Calculated properties

Formula & Case & Method & Remark & Average surface M–O_5c bond length [Å] \\
\hline
cubic MgO (100) slab model (rock salt, Fm-3m, 7 cation layers, no substrate) & 3×3 cell, bare & r²SCAN+rVV10 & not checked against measurements & 2.10 \\